Simulation summary

Calculations on Ca2RuIr3Si4 [P-4m2] with r²SCAN yield a lattice constant a of 4.156 Å and a lattice constant c of 9.703 Å.
With HSE, we obtain for the (110) surface plane of V5Mo4 [I4/mmm] (6.4 Å film) a theoretical band gap of 0.0 eV.
With r²SCAN, we obtain for Ru3Ga2Al [Cmmm] a volume of 13 Å³ per atom.
Calculations on a neutral Ti-on-Mo antisite (site 1 of 3) in TiMo3C2N2 [P3m1] (32-atom cell, from the pure elements) with r²SCAN yield a defect formation energy of -1.1 eV.
With r2SCAN+SOC, we obtain for the (110) surface plane of Pb4SnSSe4 [C2/m] (8.1 Å film) a theoretical band gap of 1.0 eV.
With DFT-LDA, we obtain for a Sn dopant on a Si site (6-fold site) in Zr10Si7 [P-31m] (1 in 21) (remark: doubtful: it includes the strain energy of another functional's geometry) a substitution energy of 1.9 eV.
With MS-B86bl, we obtain for a neutral Si vacancy (site 5 of 6) in GeSi6C6Sn [Cm] (28-atom cell) a density of states within about 0.4 eV of the Fermi level of 0.038 states/eV per atom.
With vdW-DF2, we obtain for a Pt dopant on a Pd site (site 1 of 5) in NbPd14Ag [P4/mmm] (1 in 28) a density of states within about 0.4 eV of the Fermi level of 1.052 states/eV per atom.
With optPBE-vdW, we obtain for the (311) surface plane of simple cubic Po (8.0 Å film) a work function of 4.4 eV.
Calculations on a Lu dopant on a Ti site in C11b Ti2Pd (1 in 18) with HSE yield a density of states within about 0.4 eV of the Fermi level of 0.529 states/eV per atom.
With r²SCAN, we obtain for Sr3Au2In7 [C2/m] a volume of 27 Å³ per atom.
Calculations on the (100) surface plane of Ir2Ni8Zn [C2/m] (12.2 Å film) with HSE yield a work function of 4.6 eV.